hexagonal V2AlC (vanadium aluminium carbide) (space group P6_3/mmc, no. 194), N at a vacancy trap on the C sublattice; PBEsol on rescaled r²SCAN geometries (remark: not checked against measurements); log10 of the vacancies per host atom needed to trap half of the N (100 °C): -44.9; log10 of the vacancies per host atom needed to trap half of the N (400 °C): -25.2; log10 of the vacancies per host atom needed to trap half of the N (800 °C): -16.0